At the r2SCAN meta-GGA level, orthorhombic Ba5Ga6O14 [#36] shows an enthalpy of formation of -2.50 eV atom⁻¹.

At the r2SCAN meta-GGA level, cubic Sr6Sn2NH [#225] shows an enthalpy of formation of -0.82 eV atom⁻¹.

According to r2SCANh, monoclinic lutetium tungstate [#15] has a static dielectric constant κ of 11.1.

At the derived from AMSET without the carriers' screening of phonons (r2SCAN's bands fitted to HSE06's, with spin-orbit coupling), and from the phonons' Boltzmann equation (r2SCAN) level, tetragonal Hf4Zr6Co9AuSn2Bi8 [#81] (temperature: 300) shows a ZT_max (n-type, T = 900 K, κph scaled from 300 K) of 0.92.

At the Boltzmann equation in r2SCAN level, monoclinic Ag2MgSnSe4 [#7] (temperature: 300) shows a mean κ_lat at T = 300 K obtained by solving the phonon Boltzmann equation with r2SCAN force constants of 0.51 W/mK, a κ_lat along the lowest-conductivity axis (T = 300 K, BTE, r²SCAN) of 0.45 W/mK, a r2SCAN Boltzmann-transport lattice thermal conductivity anisotropy (highest/lowest direction) at 300 K of 1.26, a ⟨Γ/ω⟩ (phonon BTE, r2SCAN, 300 K) of 6.82 % and a fraction of the phonon thermal conductivity carried by interband tunneling at 300 K (r2SCAN BTE) of 24.00 %.

According to the Boltzmann equation for a metal (r2SCAN, scaled by Ziman's formula, with PBEsol's spin-orbit correction), BaPt3Zn2 [Cmcm] has a ρph(77 K) from Ziman's formula (r2SCAN, with any SOC correction) of 26.42 micro-ohm cm.

According to r2SCAN+rVV10, a (20-25) slab of rhombohedral SnBi2Sb2 [#166] has a surface energy per unit area of 0.40 J/m².

According to r2SCAN meta-GGA, the (10-10) surface of Ca2Mg2Cu6Zn9 [R-3m] has a surface energy per unit area of 1.14 J/m².